First-principles data

| compound | symmetry | case | theory | remark | A$_{dip}$(⁴⁷Ti) (A∥ = A$_{iso}$ + 2A_dip) [MHz] |
|---|---|---|---|---|---|
| HfO2 | Pca21 | C on O's site next to Ti on Hf's site, charge -1, spin 1/2, on the O site with 3 Hf at a mean 2.10 Å, about C1 symmetry, nucleus: Ti with 1 C at 1.89 Å and 6 O at 2.07 to 2.38 Å, part of the defect, 1.89 Å from the atom with the most spin | DD-PBE0 on HSE06 geometries | transition-metal guests' couplings missed their lab check; this charge is never the stable one; the electron may be partly the host's own; the orbital term is left out, and may be large | 2.42 |
| wurtzite AlN | P63mc | Hf on Al's site next to Ti on Al's site, charge -1, spin 3/2, about C1 symmetry, nucleus: Ti with 4 N at 2.07 to 2.18 Å, part of the defect and with the most spin | r2SCAN on HSE06 geometries | transition-metal guests' couplings missed their lab check; the ground state is unsure; the orbital term is left out, and may be large; in a test radical the isotropic part was over 25% off the all-electron value | -3.63 |